Formula	Symmetry	Case	Method	Remark	Result
quartz (SiO2)	P3_221	Si-site Mg neighboring O-site N (Mg_Si–N_O), spin-1/2 center with charge +2 and roughly C1 symmetry	HSE06	-	spin population summed over all Mg atoms 0.00 electrons; spin population summed over all N atoms 0.77 electrons; spin population summed over all O atoms 0.20 electrons; spin population summed over all Si atoms 0.03 electrons
a-InGaZnO4 at a low density of 4.75 g/cm³	-	In atom (bonded to 5 O at 2.09 to 2.22 Å) (the lower in coupling of 2 such), defect-free quenched configuration #2	LAK on r2SCAN geometries	such values missed their lab check, which had only other elements; a learned potential made the glass	C_Q (e²qQ/h) of ¹¹⁵In -117 MHz